{"compound": "Ta2NbVN4", "space_group": "Pmm2, no. 25", "method": "PET-OMat-S (machine-learned potential)", "ΔEf [eV atom⁻¹]": -1.16}
{"compound": "Hf3ZrSe8", "space_group": "P-3m1, no. 164", "method": "DFT-r2SCAN", "remark": "doubtful: it includes the strain energy of another functional's geometry", "ΔEf [eV atom⁻¹]": -1.55}
{"compound": "Sc2SbTe", "space_group": "R-3m, no. 166", "method": "rSCAN", "ΔEf [eV atom⁻¹]": -1.24}
{"compound": "Ag2ZnGeS3Te", "space_group": "Cm, no. 8", "method": "DFT-PBEsol", "ΔEf [eV atom⁻¹]": -0.29}
{"compound": "RbCdIrI4Cl2", "space_group": "C2", "method": "BEEF-vdW", "ΔEf [eV atom⁻¹]": -0.89}
{"compound": "NbVCo2Sb2", "space_group": "P-4m2, no. 115", "method": "TM", "ΔEf [eV atom⁻¹]": -0.28}
{"compound": "Li2In2S3Se", "space_group": "C2", "method": "DFT-HSE06", "ΔEf [eV atom⁻¹]": -1.06}
{"compound": "In2CF2", "space_group": "P-3m1", "method": "DFT-r2SCAN", "ΔEf [eV atom⁻¹]": -1.00}
{"compound": "Zr2Ir3In2", "space_group": "R-3m", "method": "vdW-DF-C09", "remark": "doubtful: it includes the strain energy of another functional's geometry", "ΔEf [eV atom⁻¹]": -0.60}
{"compound": "MgScAlHfN4", "space_group": "P2/m, no. 10", "method": "PET-OMAD-S (machine-learned potential)", "ΔEf [eV atom⁻¹]": -1.57}
{"compound": "BaPd2P4", "space_group": "I4/mmm", "method": "RPA@r2SCAN", "ΔEf [eV atom⁻¹]": -0.68}
{"compound": "triclinic La2W2O9", "method": "DFT-r2SCAN", "remark": "doubtful: it includes the strain energy of another functional's geometry", "ΔEf [eV atom⁻¹]": -3.05, "experiment": "formation enthalpy -3707 kJ/mol"}